DFT results

Co(0001) (clean surface), surface Co atom (bonded to H and 9 Co; level with the adsorbate-free surface's top heavy atom; one of 2 alike) beside reacted SiHMe3 (split into C3H9Si (on Co) and H (on Co)), θ = 1.19 nm⁻² by PBEsol ΔSCF on r2SCAN+rVV10 geometries (remark: its lab check passed, but had no case like this; its calibration, in a metal, may not carry over; other products may be lower; about the mean of a spin-split line) → Co 2p3/2 core-electron binding energy (CEBE) from E_F on a scale anchored to one measured line 778.18 eV